We ran LAK on r2SCAN geometries on an O atom (neighbours Zn at 1.96 Å (which has 3 O), Zn at 1.96 Å (4 O), Zn at 1.98 Å (4 O), Zn at 2.14 Å (5 O); 3.2 Å from the defect) at an O vacancy holding one H (charge 0; as H on metal; the missing O was bonded to 1 In, 1 Ga and 2 Zn; nearest metals Zn at 1.7 Å, Zn at 1.9 Å, Ga at 2.2 Å, In at 2.3 Å and Zn at 2.8 Å) in amorphous In-Ga-Zn-O (In:Ga:Zn = 1:3:6) (remark: not checked against measurements; a learned potential made the glass; it may ionize in a larger cell; this form is never the stable one in HSE06) and found that its ¹⁷O isotropic hfcc is -73.8 MHz, its ¹⁷O hyperfine coupling A_xx (smallest-magnitude principal value) is -64.8 MHz, its principal ¹⁷O hyperfine coupling constant of intermediate magnitude is -64.9 MHz and its ¹⁷O hyperfine principal value (largest in magnitude) is -91.8 MHz.

We ran ωB97M-V//r2SCAN+rVV10 on the reaction Ru(EtCp)* + H2 → RuH(EtCp)* + H* (with that H on an atom that held the fragment) on amorphous Si3N4 with 4.3 NH2 and 4.3 NH per nm², carrying the product of N-H* + Ru(EtCp)(dmpd) → N-Ru(EtCp)* + Hdmpd (slab cell with a surface area of 1.16 nm²) (remark: not checked against measurements; a higher saddle may lie on the way; an unconfirmed saddle; its edge-sharing tetrahedra may be unusually reactive; one patch of a glass that a learned potential made; the precursor's own reaction is doubtful; the reference surface relaxed to a lower form; the slab has a lower form) and found that its ΔE_TS (vs. separated reactants) is 0.59 eV.

We ran r2SCAN+rVV10//rev-vdW-DF2 on the reaction SiOC(CH3)(CHC(CH3)(O))* → acac* + Si* on Si-terminated CoSi2(111) (acac: acetylacetonate) (remark: the same calculation in rev-vdW-DF2 missed its lab check) and found that its forward activation barrier from the adsorbed reactant is 1.28 eV.

We ran r2SCAN meta-GGA on an O atom (bonded to 1 In and 3 Zn; 2.56 Å from the defect) at interstitial H (charge -1; as a hydroxyl; nearest metals In at 2.4 Å, In at 2.5 Å, Zn at 2.6 Å, Zn at 2.8 Å and Ga at 3.1 Å) in low-density amorphous structure of InGaZnO4 at 5.24 grams per cubic centimetre (remark: such values missed their lab check; a learned potential made the glass; metals trap two of the electrons, and in HSE06 such forms are almost never as stable as charge +1; includes a lasting rearrangement of the glass; the sign means little, as η is near 1) and found that its electric quadrupole coupling constant C_Q of the O-17 nucleus is 1.40 MHz and its EFG asymmetry parameter η is 0.92.

We ran r2SCAN+rVV10 on the polar Pca2₁ phase of Hf0.5Zr0.5O2 with 3.12 cat.% Ga and 3.12 cat.% Ta (stress-free, one SQS (Hf15Zr15GaTaO64), homogeneous switching, polar layers become spacers and spacers become polar) (remark: not checked against measurements) and found that its end-point energy difference of the switching path (final minus initial) at fixed dopant arrangement is -1.0 meV per formula unit and its spontaneous polarization P_s (half the switched charge along c) is 51.6 μC cm⁻².

When trimethylaluminium adsorbed on OH-terminated amorphous Al2O3 (7.2 OH nm⁻²) (slab cell with a surface area of 1.11 nm²) is calculated with r2SCAN+rVV10 (remark: not checked against measurements; includes a surface proton's move; one patch of a glass that a learned potential made; the slab has a lower form), the adsorption energy for molecular (undissociated) adsorption, negative if favourable is -1.90 eV.

We ran B3LYP-D4/C-PCM on the third transition state in the aqueous cleavage of the Si-Si bond of SiH2(OH)-Si(SiH3)(GeH3)2 (a cluster model of SiGe) by HF2⁻ (3 further explicit waters, etchant at 1 mol/L, associative path; at this point: H transfer) and found that its silicon–silicon separation along the bond to the leaving group is 4.109 angstrom and its abs(ν_imag) is 950 cm^-1.

We ran RPBE on N migration by the vacancy mechanism in rock-salt TiC (Fm-3m) (path: the lowest for long-range travel, on C's site, paired with a vacancy of C) (remark: not checked against measurements) and found that its migration barrier E_m is 3.45 eV.

We ran r2SCAN+rVV10//rev-vdW-DF2 on the cubic CoSi(1 1 0) surface (P213, cubic) (outer planes as cut: CoSi/Co/Co/CoSi at depths of 0.0/0.7/0.9/1.6 Å) (remark: not checked against measurements) and found that its work function is 4.57 eV. Experimentally, CoSi (P213) has a work function of 4.87 eV (polycrystal).

We ran HSE06-D3(BJ)//r2SCAN+rVV10 with a ωB97M-V cluster correction on the reaction O-SiH2I* + NH2 → O-SiHI* + NH3 (hydrogen abstraction by a radical; following O-H* + SiH2I2 → O-SiH2I* + HI; the grafted Si is bonded to one O of the surface) on α-cristobalite SiO2(101) with 4.9 single silanols per nm² (1.63 nm² cell) (remark: not checked against measurements; no other adsorption site was searched) and found that its adsorption energy E_ads of the reactant (negative = exothermic) is -0.58 eV.

We ran ωB97M-V//ωB97X-D3(BJ) on the entrance-channel complex of the gas-phase ZrF4 + H → ZrF3 + HF abstraction (spin doublet) (remark: not checked against measurements) and found that its ΔH(298 K) relative to separated reactants is 0.9 kJ/mol.

We ran PBE0-D3(BJ)//ωB97X-D3(BJ) on gaseous Hf(NEtMe)2 (name: bis(ethylmethylamido)hafnium) (remark: not checked against measurements; more diffuse functions might bind the anion more) and found that its adiabatic electron affinity E_ea is 0.16 eV and its negative-ion vertical detachment energy is 0.31 eV.

We ran r2SCAN-D4//ωB97X-D3(BJ) on the reactant complex of the gas-phase oxidative addition Rh(acac) + NH3 → RhH(acac)(NH2) (triplet; acac: acetylacetonate) (remark: not checked against measurements; a ground state's spin is unsure) and found that its ΔH(298 K) relative to separated reactants is -120.6 kJ/mol.

We ran harmonic transition-state theory on RPBE//rev-vdW-DF2 on the reaction Ru(dmbd)* + O* → Ru(CH3C(CH2)C(CH2)CH2)* + OH* on Ru(10-15) (dmbd: 2,3-dimethylbutadiene) and found that its log₁₀(k_1/s⁻¹), forward step, per site with θ = 1 for each adsorbed reactant, T = 200 °C is -3.2, its log₁₀(k_1/s⁻¹), forward step, per site with θ = 1 for each adsorbed reactant, T = 300 °C is -0.5, its log₁₀(k_1/s⁻¹), forward step, per site with θ = 1 for each adsorbed reactant, T = 400 °C is 1.5 and its log10 of the backward rate constant in site⁻¹ s⁻¹ at 300 °C and unit coverages is -1.7.

We ran r2SCAN+rVV10 on the reaction Si-O + H2O → Si-OH + H-O of one molecule with one Si-O bond in vitreous Si2N2O (at a typical Si–O–Si linkage of 114°, breaking bond 1.64 Å, target Si bonded to 1 O and 3 N, leaving O to 2 Si) (remark: this method missed its lab check on reaction energies; a learned potential made the glass; other bonds change too; the attacked bond doesn't fully break) and found that its energy of reaction from the separated gas molecule and glass, negative when energetically favored is 1.21 eV.

We ran r2SCAN meta-GGA on Ni on Si's site in diamond cubic Si (Fd-3m) and found that its distance between Ni and its nearest neighbor Si in the 0 charge state is 2.21 angstrom, its nickel displacement from the lattice site in the 0 charge state is 0.22 angstrom, its distance between Ni and its nearest neighbor Si in the -1 charge state is 2.21 angstrom and its nickel displacement from the lattice site in the -1 charge state is 0.18 angstrom.